When the neutral v<sub>Co</sub> defect in VRuCoSi<sub>3</sub> (space group R3m) (24-atom supercell, elemental reference states) is calculated with r2SCAN meta-GGA, the formation enthalpy is 2.80 eV.
When a film, in (110) orientation, of Hf<sub>2</sub>Au<sub>3</sub>Cu (thickness ≈ 7 Å, Ag substituted for the outermost Au) is calculated with r2SCAN meta-GGA, the E<sub>vac</sub> − E<sub>F</sub> is 4.54 eV.
We ran SevenNet-0 (machine-learned potential) on GdLuTi4Ir4 (space group Cmmm) (remark: doubtful: it relaxed to a cell whose proportions differ from the given one's by over 8%) and found that its shear modulus (VRH average) is 32.63 GPa, its modulus of elasticity (Hill average) is 90.87 GPa, its maximum zone-centre vibrational frequency of the computational cell is 312.9 cm-1, its formation energy referenced to the I4/mmm phases of GdTi<sub>2</sub>Ir<sub>2</sub> and LuTi<sub>2</sub>Ir<sub>2</sub> is 0.815 meV per atom, its ν (Hill average) is 0.393 and its polycrystalline P-wave velocity is 4.039 km s⁻¹.
When Ag substituting for Pt (site 1 of 4) in La3YPt8 (space group Cm) (1 in 24) is calculated with DFT (PBEsol), the energy of substitution is 1.42 eV.
We ran DFT (PBEsol) on a neutral Se-on-Pd antisite in a sheet of Pd2Se3 (20-atom cell) and found that its electron affinity (EA) is 4.43 eV.
We ran DFT (PBEsol) on the neutral Pb<sub>Sn</sub> defect in Pb<sub>3</sub>SnS<sub>4</sub> (space group P-1) (32-atom supercell, elemental reference states) and found that its formation enthalpy is -0.19 eV.
We ran WC on the La<sub>Ta</sub> defect in D022 tantalum trialuminide (1 out of 9) and found that its density of states within about 0.4 eV of the Fermi energy is 0.238 states/eV per atom.
We ran HSE12 on the Tc<sub>Os</sub> defect in OsHCl<sub>6</sub> (space group C2/m) (1 out of 4) (remark: doubtful) and found that its calculated widest gap in the density of states around E<sub>F</sub> is 1.310 eV.
When the (100) surface of CaRhBi (space group Pnma) (14.6 Å film) is calculated with HSEsol, the calculated bandgap is 0.00 eV.
We ran r2SCAN meta-GGA on Be<sub>2</sub>Cd<sub>2</sub>STe<sub>3</sub> (space group Pmm2) and found that its hole effective mass (harmonic mean over directions) is 0.320 m_e.
We ran PET-MAD-S 1.6+D3(BJ) (machine-learned potential) on the neutral V<sub>S</sub> defect (site 2 of 8) in BePbZn<sub>6</sub>S<sub>8</sub> (space group Cm) (32-atom supercell, elemental reference states) and found that its formation enthalpy is 3.78 eV.
We ran r²SCAN+rVV10 on the Co<sub>Cu</sub> defect in Pt<sub>3</sub>Cu<sub>2</sub>Al<sub>10</sub> (space group I4/mmm) (1 out of 4) and found that its energy of substitution is 0.00 eV.
When RbMn<sub>3</sub>Cr<sub>2</sub>S<sub>8</sub> (space group C2/m) is calculated with r2SCAN meta-GGA (remark: doubtful: it includes the strain energy of another functional's geometry), the enthalpy of formation is -0.95 eV/atom.
We ran r2SCAN meta-GGA on the Pb<sub>Ru</sub> defect in Ca<sub>2</sub>Ru<sub>2</sub>O<sub>7</sub> (space group I4<sub>1</sub>/amd) (1 out of 8) and found that its lattice parameter along the a axis is 7.255 Å, its length of lattice vector c is 10.28 Å, its ⟨d<sub>NN</sub>⟩ (dopant site, 6-fold coordination) is 2.159 Å and its ΔV/V (per-atom volumes) is 2.553 %.
We ran r2SCAN meta-GGA on the S<sub>O</sub> defect (next to 2 Ir) in Ca<sub>2</sub>Ir<sub>2</sub>O<sub>7</sub> (space group I4<sub>1</sub>/amd) (1 out of 28) and found that its density of states within about 0.4 eV of the Fermi energy is 0.648 states/eV per atom.
When Ti<sub>2</sub>Fe<sub>3</sub>As<sub>2</sub> (space group R3m) is calculated with r²SCAN+rVV10, the calculated widest gap in the density of states around E<sub>F</sub> is 0.984 eV and the calculated highest occupied to lowest unoccupied eigenvalue gap is 0.984 eV.
We ran AM05 on CuBiSF<sub>2</sub> (110) (space group Cmcm) (3.7 Å thick film) (remark: doubtful: it includes the strain energy of another functional's geometry) and found that its E<sub>surf</sub> is 0.24 J/m².
We ran SevenNet-l3i5 (machine-learned potential) on CuMo7N8 (space group P3m1) (far pair) and found that its defect pairing energy (negative when pairing is favourable) is -0.068 eV.
We ran GW (G0W0@r²SCAN) on GeSiO<sub>4</sub> (010) (space group Cmmm) (15.3 Å thick film) and found that its calculated bandgap is 5.69 eV.
When La<sub>2</sub>AsTe (110) (space group P4/mmm) (6.3 Å thick film) is calculated with HSE06 hybrid DFT, the E<sub>vac</sub> − E<sub>F</sub> is 2.94 eV.
We ran r2SCAN meta-GGA on Ge<sub>3</sub>Se<sub>4</sub> (space group C2/m) and found that its shortest interatomic distance is 2.591 Å.
We ran vdW-DF3-opt1 on the (110) surface of IrBiP (space group P21/c) (8.6 Å film) and found that its E<sub>vac</sub> − E<sub>F</sub> is 4.40 eV.
We ran HSE06 hybrid DFT on a neutral Ag vacancy (site 4 of 7) in AuAg12Sn3 (space group Amm2) (32-atom cell) and found that its density of states within about 0.4 eV of the Fermi energy is 0.256 states/eV per atom.
We ran r²SCAN+SOC on the Ga<sub>Ge</sub> defect (site 1 of 2) in SrMgRh<sub>2</sub>Ge<sub>2</sub> (space group P4mm) (1 out of 8) and found that its energy of substitution is 0.00 eV.
When As substituting for N in CuBC4N4 (space group P-43m) (1 in 16) is calculated with r2SCAN meta-GGA, the lattice parameter along the a axis is 5.450 Å, the ⟨d<sub>NN</sub>⟩ at the dopant site is 1.641 Å and the ΔV/V (per-atom volumes) is 3.594 %.
We ran r²SCAN+D3(BJ) on the P<sub>C</sub> defect (next to 3 H) in H<sub>6</sub>NC<sub>2</sub>OCl (space group P2<sub>1</sub>/m) (1 out of 8) and found that its net spin magnetisation per cell is 1 μ_B and its maximum atom-resolved spin moment is 0.183 μ_B.
We ran r2SCAN meta-GGA on the Al<sub>Ga</sub> defect in CuGaGe (space group F-43m) (1 out of 8) and found that its density of states within about 0.4 eV of the Fermi energy is 0.310 states/eV per atom.
When MgCd<sub>7</sub>Se<sub>4</sub>Te<sub>4</sub> (space group P3m1) is calculated with HSE06 hybrid DFT, the calculated widest gap in the density of states around E<sub>F</sub> is 1.084 eV and the calculated highest occupied to lowest unoccupied eigenvalue gap is 1.084 eV.
We ran HSE06 hybrid DFT on Y<sub>6</sub>SiS<sub>5</sub> (space group C2/m) and found that its density of states within about 0.4 eV of the Fermi energy is 0.326 states/eV per atom, its shear modulus (VRH average) is 56.90 GPa, its modulus of elasticity (Hill average) is 141.2 GPa and its ν (Hill average) is 0.241.
When a sheet of Bi5SbS2Te7 (space group Cm) (2 layers) is calculated with rVV10, the electron band mass is 0.09 m_e.
We ran r²SCAN+D3(BJ)-ATM on the Hg<sub>Zn</sub> defect in Zr<sub>4</sub>Zn<sub>2</sub>In<sub>5</sub> (space group P2/m) (16.7% Hg-doped) and found that its density of states within about 0.4 eV of the Fermi energy is 0.418 states/eV per atom.
When the P<sub>O</sub> defect in scandium oxyfluoride (space group Pnma) (1 out of 16) is calculated with r2SCAN meta-GGA, the energy of substitution is 8.96 eV.